Calculated properties

Compound, Space group, Functional, Long-wavelength index of refraction, ε∞, Index of refraction n for 589 nm light, Δn (long-wavelength limit), Birefringence Δn at 589 nm, Direct absorption edge (α = 1 μm⁻¹) [eV]
BaBS₃, "P1, no. 1", r2SCAN+rVV10 shifted to the HSE06 gap, 2.16, 4.66, 2.27, 0.342, 0.416, 2.60